DFT results

1. hydroxyl-covered monoclinic HfO₂(001) with a bridging OH density of 7.6 × 10¹⁴ cm⁻², surface O atom (bonded to H and 2 Hf; donating an H bond to O; 0.7 Å below the surface's top heavy atom; one of 4 alike): r2SCAN ΔSCF on r2SCAN+rVV10 geometries (remark: its lab check passed, but had no case like this) core-level O 1s binding energy (from the vacuum level, calibrated to one measured line) 536.60 eV, core-level O 1s binding-energy shift (relative to the substrate's own line) 1.29 eV, initial-state part of the O 1s shift (relative to the substrate's own line) 0.37 eV, final-state (screening) part of the O 1s shift (relative to the substrate's own line) 0.92 eV
2. α-quartz SiO₂(0001) with a geminal silanol surface concentration of 9.7 × 10¹⁴ cm⁻², surface O atom (bonded to Si, and to Zr of the adsorbate; accepting an H bond from O; 0.3 Å above the adsorbate-free surface's top heavy atom) beside reacted Zr(NMe2)4 (turned into C8H25N4Zr (with H from the slab, on O)), coverage 0.70 per nm²: HSE06 ΔSCF on r2SCAN+rVV10 geometries (remark: its lab check passed, but had no case like this; other products may be lower) core-level O 1s binding energy (from the vacuum level of the adsorbate-free surface, calibrated to one measured line) 536.00 eV, core-level O 1s binding-energy shift (relative to the substrate's own line) -1.98 eV
3. hydroxylated α-Al₂O₃(0001) surface with 15.3 bridging OH groups per nm², O atom (in AlClHO; bonded to H and Al; accepting an H bond from O) of the adsorbed product of the step O-AlCl2* + H2O → O-AlCl(OH)* + HCl (earlier: AlCl3 monomer binds at O-H and loses Cl as HCl), coverage 0.73 per nm²: r2SCAN ΔSCF on r2SCAN+rVV10 geometries (remark: its lab check passed, but had no case like this; the product may have lower forms) core-level O 1s binding energy (from the vacuum level of the adsorbate-free surface, calibrated to one measured line) 535.25 eV, core-level O 1s binding-energy shift (relative to the substrate's own line) 1.01 eV, initial-state part of the O 1s shift (relative to the substrate's own line) 0.08 eV, final-state (screening) part of the O 1s shift (relative to the substrate's own line) 0.93 eV